Computed values

With HSE06 ΔSCF on r2SCAN+rVV10 geometries, we obtain for a C atom (in C6H6N; bonded to H and 2 C; one of 5 alike) of the adsorbed product of the step OH* + aniline → NHPh* + H2O on hydroxylated α-Al2O3(0001), with 15.3 bridging OH per nm² (coverage 0.73 per nm²) (remark: the product may have lower forms) a BE(C 1s) relative to E_vac of the surface prior to adsorption (single-line experimental calibration) of 288.42 eV.
With RPBE ΔSCF on r2SCAN+rVV10 geometries, we obtain for a C atom (bonded to H and 2 C, and to 2 Ru of the surface) of intact adsorbed (benzene)(1,3-cyclohexadiene)ruthenium on bare Ru(0001) (coverage 0.99 per nm²) (remark: its lab check passed, but had no case like this; partly dissociated, with a bond stretched by over 18%; at best metastable, as a reacted form is lower) a C 1s BE (vs. EF, one-point calibration to experiment) of 284.67 eV.
Calculations on a C atom (in C3H6O; bonded to 3 H and C; 0.2 Å above the adsorbate-free surface's top heavy atom) of reacted acetone (inserted into a surface Si-O bond) on dried amorphous SiO2, with strained, exposed Si and 1.4 free OH per nm² (coverage 0.69 per nm²) with PBEsol ΔSCF on r2SCAN+rVV10 geometries (remark: its lab check passed, but had no case like this; one small patch, and a learned potential made the glass; the surface is metastable, as it has a lower form; other products may be lower) yield a BE(C 1s) relative to E_vac of the surface prior to adsorption (single-line experimental calibration) of 290.51 eV.
With HSE06 ΔSCF on r2SCAN+rVV10 geometries, we obtain for a C atom (in CH3Al; bonded to 3 H and Al) of reacted AlMe3 (split into CH3Al (on F) and C2H6 (with no bond to the surface)) on fluorinated monoclinic HfO2(-111) with a surface F density of 18.3 × 10¹⁴ cm⁻² (coverage 0.76 × 10¹⁴ cm⁻²) (remark: its lab check passed, but had no case like this; the surface is metastable, as it has a lower form; other products may be lower) a BE(C 1s) relative to E_vac of the surface prior to adsorption (single-line experimental calibration) of 290.96 eV.
With r2SCAN ΔSCF on r2SCAN+rVV10 geometries, we obtain for a C atom (bonded to O and 2 C, and to Mo of the surface) of intact adsorbed acetone on adsorbate-free Mo (110) facet (coverage 0.89 × 10¹⁴ cm⁻²) a C 1s BE (vs. EF, one-point calibration to experiment) of 285.11 eV.
Calculations on a C atom (in C5HF6O2, which has no bond to the surface; bonded to O and 2 C; one of 2 alike) of reacted hexafluoroacetylacetone (enol) (split into C5HF6O2 (with no bond to the surface) and H (on N)) on β-Si3N4(0001) with 6.0 NH2 and 6.0 NH per nm² (coverage 0.67 per nm²) with PBEsol ΔSCF on r2SCAN+rVV10 geometries (remark: its lab check passed, but had no case like this; other products may be lower; less sure, as electrons probably drifted into a level that the hole pulls down) yield a BE(C 1s) relative to E_vac of the surface prior to adsorption (single-line experimental calibration) of 290.91 eV.
Calculations on a C atom (in CH3; bonded to 3 H, and to Si of the surface; one of 2 alike) of reacted AlMe3 (split into CH3Al (on Co and Si) and 2 × CH3 (on Si)) on (111)-oriented CoSi2 with a bare surface ending in the atomic planes Si, Co, Si (coverage 0.91 × 10¹⁴ cm⁻²) with RPBE ΔSCF on r2SCAN+rVV10 geometries (remark: its lab check passed, but had no case like this; other products may be lower) yield a C 1s BE (vs. EF, one-point calibration to experiment) of 283.42 eV.
With r2SCAN ΔSCF on r2SCAN+rVV10 geometries, we obtain for a C atom (in C9H24HfN3; bonded to 3 H and N; one of 3 alike) of the adsorbed product of the step Hf(NEtMe)4 → Hf(NEtMe)3* + NEtMe* on clean TiN(100) slab (coverage 0.86 × 10¹⁴ cm⁻²) (remark: its lab check passed, but had no case like this; the product may have lower forms; the hole is probably overscreened in this small cell) a C 1s BE (vs. EF, one-point calibration to experiment) of 286.72 eV.